Simulation summary

According to r²SCAN+U and HSE06, Co-Cl boracite (Co3B7O13Cl) (R3c) (remark: signs depend on the cell's orientation) has a piezoelectric stress constant (e15) of -0.16 C m⁻², a piezoelectric stress constant (e22) of 0.26 C m⁻², a piezoelectric stress constant (e31) of 0.01 C m⁻² and a piezoelectric stress constant (e33) of 0.32 C m⁻².
At the r2SCAN level, CaGa2As2O7 (R32) (remark: signs depend on the cell's orientation) shows a piezoelectric stress constant (e11) of 0.01 C m⁻² and a piezoelectric stress constant (e14) of 0.05 C m⁻².
At the r2SCAN level, BaPt2S3 (P41212) (remark: signs depend on the cell's orientation) shows a piezoelectric stress constant (e14) of 0.00 C m⁻².
At the r²SCAN+U and HSE06 level, SrLaMnSnO6 (P1) (remark: signs depend on the cell's orientation) shows a piezoelectric stress constant (e21) of -0.04 C m⁻², a piezoelectric stress constant (e22) of -0.10 C m⁻², a piezoelectric stress constant (e23) of -0.18 C m⁻², a piezoelectric stress constant (e24) of 0.01 C m⁻², a piezoelectric stress constant (e25) of -0.06 C m⁻² and a piezoelectric stress constant (e26) of 0.08 C m⁻².
According to r²SCAN+U and HSE06, Zn2FeSbO6 (R3) (remark: signs depend on the cell's orientation) has a piezoelectric stress constant (e11) of -0.01 C m⁻², a piezoelectric stress constant (e14) of -0.07 C m⁻², a piezoelectric stress constant (e15) of -0.21 C m⁻², a piezoelectric stress constant (e22) of 0.13 C m⁻², a piezoelectric stress constant (e31) of -0.41 C m⁻² and a piezoelectric stress constant (e33) of 0.63 C m⁻².
According to r²SCAN+rVV10 and r²SCAN, HgCd7Te8 (F-43m) (remark: signs depend on the cell's orientation) has a piezoelectric stress constant (e14) of -0.09 C m⁻².
According to r2SCAN, BaMgO2 (P3121) (remark: signs depend on the cell's orientation) has a piezoelectric stress constant (e11) of 0.62 C m⁻² and a piezoelectric stress constant (e14) of 0.20 C m⁻².
At the r²SCAN+rVV10 and HSE06 level, MgMnGa4Se8 (P-4) (remark: signs depend on the cell's orientation) shows a piezoelectric stress constant (e14) of 0.10 C m⁻², a piezoelectric stress constant (e15) of 0.01 C m⁻², a piezoelectric stress constant (e31) of -0.01 C m⁻² and a piezoelectric stress constant (e36) of 0.16 C m⁻².
At the r2SCAN level, MgZn2S3 (Imm2) (remark: signs depend on the cell's orientation) shows a piezoelectric stress constant (e15) of -0.22 C m⁻², a piezoelectric stress constant (e24) of 0.20 C m⁻², a piezoelectric stress constant (e31) of -0.16 C m⁻², a piezoelectric stress constant (e32) of 0.19 C m⁻² and a piezoelectric stress constant (e33) of -0.01 C m⁻².
According to r²SCAN+rVV10 and r²SCAN, BiSbTe2S (R3m) (remark: signs depend on the cell's orientation) has a piezoelectric stress constant (e15) of 0.08 C m⁻², a piezoelectric stress constant (e22) of -0.23 C m⁻², a piezoelectric stress constant (e31) of 0.00 C m⁻² and a piezoelectric stress constant (e33) of 0.18 C m⁻².
According to r2SCAN, Ta2Ru3Sn2 (R3m) (remark: signs depend on the cell's orientation) has a piezoelectric stress constant (e15) of 0.37 C m⁻², a piezoelectric stress constant (e22) of 1.11 C m⁻², a piezoelectric stress constant (e31) of 0.27 C m⁻² and a piezoelectric stress constant (e33) of -0.55 C m⁻².
At the r²SCAN+U and HSE06 level, Ni2GaSbO6 (R3) (remark: signs depend on the cell's orientation) shows a piezoelectric stress constant (e11) of -0.08 C m⁻², a piezoelectric stress constant (e14) of 0.05 C m⁻², a piezoelectric stress constant (e15) of 0.55 C m⁻², a piezoelectric stress constant (e22) of 0.24 C m⁻², a piezoelectric stress constant (e31) of 0.35 C m⁻² and a piezoelectric stress constant (e33) of 0.15 C m⁻².
At the r2SCAN level, Pb3Zr2TiO9 (Cm) (remark: signs depend on the cell's orientation) shows a piezoelectric stress constant (e31) of 2.59 C m⁻², a piezoelectric stress constant (e32) of -0.46 C m⁻², a piezoelectric stress constant (e33) of -4.74 C m⁻² and a piezoelectric stress constant (e35) of 1.52 C m⁻².
At the r²SCAN+rVV10 and r²SCAN level, Ag2GeTe2Se (Cmc21) (remark: signs depend on the cell's orientation) shows a piezoelectric stress constant (e15) of -0.06 C m⁻², a piezoelectric stress constant (e24) of 0.05 C m⁻², a piezoelectric stress constant (e31) of -0.01 C m⁻², a piezoelectric stress constant (e32) of -0.21 C m⁻² and a piezoelectric stress constant (e33) of -0.26 C m⁻².
At the r²SCAN+U and HSE06 level, Zr15VO32 (P1) (remark: signs depend on the cell's orientation) shows a piezoelectric stress constant (e11) of -0.16 C m⁻², a piezoelectric stress constant (e12) of -0.15 C m⁻², a piezoelectric stress constant (e13) of -0.13 C m⁻², a piezoelectric stress constant (e14) of -0.14 C m⁻², a piezoelectric stress constant (e15) of 0.16 C m⁻² and a piezoelectric stress constant (e16) of -0.26 C m⁻².
At the r²SCAN+rVV10 and r²SCAN level, LiC5H3O2N4·2H2O (P1) (remark: signs depend on the cell's orientation) shows a piezoelectric stress constant (e11) of -0.09 C m⁻², a piezoelectric stress constant (e12) of -0.24 C m⁻², a piezoelectric stress constant (e13) of -0.02 C m⁻², a piezoelectric stress constant (e14) of 0.04 C m⁻², a piezoelectric stress constant (e15) of 0.03 C m⁻² and a piezoelectric stress constant (e16) of 0.10 C m⁻².